MnCo3As4 (P2/m) by r2SCAN meta-GGA => single-crystal elastic constant C46 -4.2 GPa
monoclinic Ba3Ag2Al4 (C2/m) by r2SCAN meta-GGA => single-crystal elastic constant C46 -1.4 GPa
Ba2SnTe2Se2 (P21/m) by r2SCAN+rVV10 => single-crystal elastic constant C11 47.5 GPa, single-crystal elastic constant C12 17.2 GPa, single-crystal elastic constant C13 20.3 GPa, single-crystal elastic constant C22 53.7 GPa, single-crystal elastic constant C23 14.5 GPa, single-crystal elastic constant C33 53.8 GPa
orthorhombic MnFeB2 (Pmn2_1) by r2SCAN meta-GGA => single-crystal elastic constant C11 515 GPa, single-crystal elastic constant C12 152 GPa, single-crystal elastic constant C13 111 GPa, single-crystal elastic constant C22 385 GPa, single-crystal elastic constant C23 96.0 GPa, single-crystal elastic constant C33 439 GPa
monoclinic Ca2Si9B36C (Cm) by r2SCAN meta-GGA => single-crystal elastic constant C11 320 GPa, single-crystal elastic constant C12 66.6 GPa, single-crystal elastic constant C13 89.7 GPa, single-crystal elastic constant C22 327 GPa, single-crystal elastic constant C23 117 GPa, single-crystal elastic constant C33 294 GPa
orthorhombic Cu6Au5In (Cmmm) by r2SCAN meta-GGA => single-crystal elastic constant C11 192 GPa, single-crystal elastic constant C12 115 GPa, single-crystal elastic constant C13 140 GPa, single-crystal elastic constant C22 190 GPa, single-crystal elastic constant C23 139 GPa, single-crystal elastic constant C33 150 GPa
VCr2 (Cmcm) by r2SCAN meta-GGA => single-crystal elastic constant C11 239 GPa, single-crystal elastic constant C12 36.3 GPa, single-crystal elastic constant C13 46.0 GPa, single-crystal elastic constant C22 241 GPa, single-crystal elastic constant C23 87.5 GPa, single-crystal elastic constant C33 202 GPa
monoclinic disilicon hexabromide (C2/m) by r2SCAN+rVV10 => single-crystal elastic constant C44 2.7 GPa, single-crystal elastic constant C55 4.0 GPa, single-crystal elastic constant C66 6.7 GPa, single-crystal elastic constant C15 1.0 GPa, single-crystal elastic constant C25 0.0 GPa, single-crystal elastic constant C35 -0.7 GPa